## FeGa4 (Im-3m), neutral Fe vacancy, 25-atom cell, Fe-rich
MACE-MPA-0 (machine-learned potential) results
E_form: 1.91 eV

## LaYPd5Ga2 (P4/mmm, tetragonal), neutral antisite La on the Y sublattice, 36-atom cell, chemical potentials of the pure elements
r2SCAN meta-GGA results
E_form: -0.03 eV

## RbCaCl3 (R3c), neutral Ca vacancy, 40-atom cell, from the pure elements
r2SCAN+D3(BJ) results
E_form: 10.73 eV

## ZrNi12 (I4/mmm, tetragonal), neutral Ni monovacancy (12-fold site), in the zirconium-rich limit, using a cell of 26 atoms
r2SCAN+rVV10 results
remark: doubtful: it includes the strain energy of another functional's geometry
E_form: 1.38 eV

## SrCa2YPd (P4/mmm, tetragonal), neutral interstitial Sr, 30-atom cell, chemical potentials of the pure elements
r2SCAN+SOC results
remark: doubtful: it includes the strain energy of another functional's geometry
E_form: 0.71 eV

## In2NP (Pmm2, orthorhombic), neutral In monovacancy (next to 4 P), 24-atom cell, chemical potentials of the pure elements
HSE06 hybrid DFT results
remark: doubtful: it includes the strain energy of another functional's geometry
E_form: 2.44 eV

## Au3Cu7Ga4 (P-1, triclinic), neutral Ga monovacancy (next to 4 Au and 6 Cu), 28-atom cell, chemical potentials of the pure elements
r2SCAN meta-GGA results
E_form: 0.97 eV

## Y3ScO6 (Cmc2_1, orthorhombic), neutral antisite Y on the Sc sublattice, 40-atom cell, chemical potentials of the pure elements
r2SCAN meta-GGA results
E_form: 0.44 eV

## HfSnGe2O8 (Imm2, orthorhombic), neutral interstitial H atom, 36-atom cell, chemical potentials of the pure elements
MS-PBEl results
remark: doubtful: it includes the strain energy of another functional's geometry
E_form: 1.45 eV

## ZrRu2Sn (P4/mmm, tetragonal), neutral antisite Zr on the Ru sublattice, 32-atom cell, chemical potentials of the pure elements
DFT (PBEsol) results
E_form: 1.84 eV

## Pt12AuSb3 (P4/mmm, tetragonal), neutral interstitial Sb, 32-atom cell, chemical potentials of the pure elements
DFT (PBEsol) results
remark: doubtful: the cell's symmetry or starting geometry may have kept it from a lower structure
E_form: 7.15 eV

## Y4Ag (I4/mmm), neutral Ag vacancy, 25-atom cell, Ag-rich
r2SCAN meta-GGA results
E_form: 1.32 eV

## Mo3SnS6Se2 (P3m1, trigonal), neutral S monovacancy (site 6 of 6), 36-atom cell, chemical potentials of the pure elements
rVV10 results
E_form: 3.32 eV

## Nb2PtGa3 (P6_3/mmc, hexagonal), neutral Pt monovacancy, 36-atom cell, chemical potentials of the pure elements
DFT (PBEsol) results
E_form: 2.14 eV

## Zr2Cu2Si2AsP (P4mm, tetragonal), neutral interstitial Cu, 32-atom cell, chemical potentials of the pure elements
r2SCAN meta-GGA results
E_form: 1.30 eV

## La8GeSe4S3 (R-3m, rhombohedral), neutral interstitial Ge, 32-atom cell, chemical potentials of the pure elements
vdW-DF3-opt2 results
remark: doubtful: it includes the strain energy of another functional's geometry
E_form: 2.09 eV

## SrPdRhGe2 (P4/nmm, tetragonal), neutral Rh monovacancy, 30-atom cell, chemical potentials of the pure elements
vdW-DF3-opt2 results
remark: doubtful: it includes the strain energy of another functional's geometry
E_form: 2.09 eV

## Zr2Se3Te (C2/m, monoclinic), neutral Te monovacancy, 36-atom cell, chemical potentials of the pure elements
HSE06+D3(BJ) results
remark: doubtful: it includes the strain energy of another functional's geometry
E_form: 3.05 eV

## CaInGe (P6_3/mmc, hexagonal), neutral In monovacancy, 36-atom cell, chemical potentials of the pure elements
PET-OMat-S (machine-learned potential) results
E_form: 0.60 eV

## Y3Sc2InN6 (P2/m, monoclinic), neutral antisite Sc on the Y sublattice (site 2 of 2), 24-atom cell, chemical potentials of the pure elements
PET-MAD-S 1.6 (machine-learned potential) results
E_form: -0.39 eV

## InYAl2N4 (P3m1), neutral Y vacancy, under +3% of biaxial strain in the (0001) plane (on the ordered crystal's own axes), 32-atom cell, from the pure elements
OFR2 results
remark: doubtful: it includes the strain energy of another functional's geometry
E_form: 9.07 eV

## Ba2GaAl (R3m, rhombohedral), neutral Ga monovacancy, 28-atom cell, chemical potentials of the pure elements
BEEF-vdW results
remark: doubtful: it includes the strain energy of another functional's geometry
E_form: 2.09 eV

## SrSe2 (C2/c, monoclinic), neutral interstitial Sr, in the selenium-rich limit, using a cell of 24 atoms
HSE06 hybrid DFT results
remark: doubtful: it includes the strain energy of another functional's geometry
E_form: 3.90 eV

## Mo4S5SeTe2 (Pm, monoclinic), neutral interstitial Li atom, 24-atom cell, chemical potentials of the pure elements
MACE-MPA-0+D3(BJ) (machine-learned potential) results
E_form: -1.46 eV

## Y2Se3 (C2/m), neutral Se vacancy (site 2 of 2), 30-atom cell, Se-rich
HSE06 hybrid DFT results
remark: doubtful: it includes the strain energy of another functional's geometry
E_form: 4.75 eV

## Co7NiB8 (Pm, monoclinic), neutral interstitial O atom, 32-atom cell, chemical potentials of the pure elements
DFT (PBEsol) results
E_form: 3.86 eV

## In6GaP4As3 (Cm), neutral As vacancy (next to 1 Ga and 3 In), 42-atom cell, from the pure elements
r2SCAN meta-GGA results
E_form: 2.75 eV

## Ti5Ta3C4 (R3m), neutral C vacancy (next to 2 Ta and 4 Ti), 24-atom cell, from the pure elements
DFT (PBEsol) results
E_form: 2.79 eV

## WMo3Cu2Al10 (Cmmm), neutral Mo-on-Al antisite (next to 6 Al, 2 Cu, 2 Mo and 2 W), 32-atom cell, from the pure elements
DFT (PBEsol) results
E_form: 2.03 eV

## BaRh6Ge4 (P-6m2, hexagonal), neutral interstitial B atom, 33-atom cell, chemical potentials of the pure elements
PET-MAD-S 1.6 (machine-learned potential) results
E_form: 0.61 eV

## CaYPd6 (P-6m2), neutral Ca interstitial, 24-atom cell, from the pure elements
SOGGA results
remark: doubtful: it includes the strain energy of another functional's geometry
E_form: 2.08 eV

## Mg3NiIn3Ge2 (P31m), neutral Ge-on-Mg antisite, 27-atom cell, from the pure elements
PET-OMat-S (machine-learned potential) results
remark: doubtful: it relaxed to a cell whose proportions differ from the given one's by over 8%
E_form: 0.78 eV